Calculated properties

Formula & Space group & System & Method & Remark & Result \\
\hline
Al,Nb co-doped antipolar orthorhombic Pbca HfO2 with 6.25% Al and 6.25% Nb on the cation sites & - & stress-free, one quasi-random Hf28Al2Nb2O64 cell & r2SCAN+rVV10 & - & effective coordination number of Al 5.3; average bond distance of Al to its bonded neighbors 1.970 Å; effective coordination number of Hf 6.8; average bond distance of Hf to its bonded neighbors 2.130 Å; effective coordination number of Nb 6.6; average bond distance of Nb to its bonded neighbors 2.045 Å \\
amorphous Al2O3 bearing 7.2 OH groups per square nanometer & - & N atom (bonded to 2 C and Si, and to Al of the surface) of intact adsorbed SiH(NMe2)3, coverage 0.90 per nm² & r2SCAN+rVV10 & one small patch, and a learned potential made the glass; the surface is metastable, as it has a lower form & smallest bonded N–C distance 1.49 Å; longest N-C bond distance 1.50 Å; r(N-Si) 1.82 Å; d(N–Al_surf) 2.14 Å; vertical offset Δz from the highest non-H atom of the pre-adsorption surface 0.2 Å \\
filled Re3B-type V3PN & - & (001) top surface, current in that plane and perpendicular to [100], single crystal with fully diffuse surfaces & r2SCAN + a Boltzmann size-effect model & not checked against measurements; its bulk resistivity comes from a calculation that missed its lab check; the mean free path is too short for Boltzmann transport to be reliable & thin-film resistivity at 295 K and 5 nm thickness 111 uOhm cm; thin-film resistivity at 295 K and 10 nm thickness 102 uOhm cm; thin-film resistivity at 295 K and 20 nm thickness 97.9 uOhm cm \\
(2×1)-reconstructed Si(100) surface with one Si–OH and one Si–H per dimer, all Si–OH on the same side of the row & - & surface Si atom (bonded to O and 2 Si, and to F of the adsorbate; 1.5 Å below the adsorbate-free surface's top heavy atom) beside reacted SF6 (split into F4S (with no bond to the surface) and 2 × F (on Si)), coverage 0.85 per nm² & r2SCAN+rVV10 & other products may be lower & r(Si-O) 1.64 Å; r(Si-Si) 2.34 Å; r(Si_surf–F_ads) 1.61 Å \\
low-density non-crystalline InGaZnO4 (mass density 5.24 g/cm³) & - & O atom (bonded to 2 In and 1 Ga; 2.79 Å from the defect) at an O vacancy (charge 0; the missing O was bonded to 2 Ga and 1 Zn; nearest metals Ga at 1.4 Å, Ga at 1.6 Å, Zn at 2.2 Å, Ga at 3.3 Å and In at 3.3 Å) & r²SCAN & not checked against measurements; a learned potential made the glass; with the core hole its sign may differ & initial-state O 1s core-level binding energy shift relative to the O average in the defect-free film -0.23 eV; initial-state O 1s core-level shift (CLS) from the same atom's binding energy in the pristine structure -0.05 eV \\
pristine (001) facet of C54-type TiSi2 & - & F atom (bonded to H, and to Ti of the surface) of intact adsorbed HF, coverage 0.64 per nm² & RPBE ΔSCF on r2SCAN+rVV10 geometries & its lab check passed, but had no case like this; the thin slab distorts; the surface is metastable, as it has a lower form & F 1s core-electron binding energy (CEBE) from EF on a scale anchored to one measured line 686.63 eV \\
atomic Cu adsorbed on Al-terminated θ-CuAl2(001) precovered with 6.8 CH3 per nm² & - & 1.46 nm² cell & RPBE//rev-vdW-DF2 & the same calculation in rev-vdW-DF2 missed its lab check on clean surfaces; the surface itself rearranges; the layer rearranges into a higher form than its reference, and a lower one may exist; an adsorbed atom has sunk below the surface & formation energy against Cu(s) 0.00 eV; coverage-induced change in adsorption energy from the clean surface (positive if weaker) -0.32 eV \\
RhCp adsorbed on Rh(111) & - & - & RPBE//rev-vdW-DF2 & the same calculation in rev-vdW-DF2 missed its lab check & formation energy referenced to solid Rh and gas-phase CH4 and H2 6.22 eV \\
appearance of Cl⁺ from gaseous BFCl under electron impact (co-products: BF + 2 e⁻) & - & - & B2GP-PLYP-D3(BJ)//ωB97X-D3(BJ) & not checked against measurements & 0 K thermochemical limit for the reaction 15.78 eV \\
Ru(0001), with a quarter layer of O in hcp hollows (2×2) & - & surface Ru atom (bonded to H and 9 Ru; 1.2 Å below the adsorbate-free surface's top heavy atom) beside intact adsorbed AlH3(NMe3), coverage 0.99 per nm² & r2SCAN on r2SCAN+rVV10 geometries & at best metastable, as a reacted form is lower & ground-state QTAIM charge of Ru 0.01 e; q_Bader(Ru) with the core hole (hole charge included) -0.30 e \\
pristine Cu(111) & - & bis(ethylcyclopentadienyl)ruthenium adsorbed on a full inhibitor layer of 1,3-dimethylimidazol-2-ylidene (bound by IMe → C5H7N2* + ½ H2; 3.4 per nm²), less one molecule per cell,, 1.48 nm² cell & transition-state theory on optB88-vdW//r2SCAN+rVV10 & not checked against measurements; with estimated vibrations & molecular desorption activation energy from the local Arrhenius slope at 250 °C 0.91 eV; base-10 logarithm of the rate constant for desorption of the intact molecule in s⁻¹ at 150 °C 7.3; base-10 logarithm of the rate constant for desorption of the intact molecule in s⁻¹ at 250 °C 9.4; base-10 logarithm of the rate constant for desorption of the intact molecule in s⁻¹ at 350 °C 10.8 \\
bare Al(111) surface & - & surface Al atom (bonded to 2 Al, and to C, N and Si of the adsorbate; 2.1 Å above the adsorbate-free surface's top heavy atom) beside the adsorbed product of the step SiMe3* → SiMe2* + Me* (earlier: SiMe3(NMe2) dissociates at its bond to NMe2), coverage 0.91 per nm² & RPBE ΔSCF on r2SCAN+rVV10 geometries & its lab check passed, but had no case like this; the product may have lower forms & Al 2p3/2 core-electron binding energy (CEBE) from EF on a scale anchored to one measured line 72.59 eV; binding energy offset of the aluminum 2p3/2 photoemission peak from the substrate's own peak -0.06 eV \\
ZnO & P63mc & I2 stacking fault on (0001), under 3% compressive strain along the plane's normal, counting the work against that constant stress & r²SCAN & not checked against measurements & planar fault energy 87.9 mJ/m² \\
gaseous SiH2(OSiH3)⁻ & - & singlet, anion of: dihydrido(siloxo)silicon & ωB97X-D3(BJ) & - & zero-point vibrational energy 1.190 eV; harmonic wavenumber of the lowest-frequency vibration 76 cm-1; highest harmonic frequency 2192 cm-1 \\
pristine RuAl(110) & - & C atom (bonded to H, 2 C and Ru; one of 4 alike) of intact adsorbed (benzene)(1,3-cyclohexadiene)ruthenium, coverage 1.00 per nm² & r2SCAN on r2SCAN+rVV10 geometries & partly dissociated, with a bond stretched by over 18%; at best metastable, as a reacted form is lower & ground-state QTAIM charge of C -0.11 e; q_Bader(C) with the core hole (hole charge included) -1.21 e; core-hole-induced increase in the adsorbate's Bader electron count (overestimates CT) 0.85; peak-to-peak variation of the initial-state carbon 1s shift among like atoms 0.37 eV \\
gas-phase reaction Cu(dmap)2 + H2 → CuH(dmap) + Hdmap & - & dmap: 1-dimethylamino-2-propoxo & transition-state theory on ωB97M(2)//PBE0-D3(BJ) & not checked against measurements; the saddle lies below the separated products; oxidative addition wasn't searched & base-10 logarithm of the per-molecule reaction rate in s⁻¹ at 200 °C and p(co-reactant) = 100 Pa -8.6; base-10 logarithm of the per-molecule reaction rate in s⁻¹ at 300 °C and p(co-reactant) = 100 Pa -6.5; base-10 logarithm of the per-molecule reaction rate in s⁻¹ at 400 °C and p(co-reactant) = 100 Pa -5.0 \\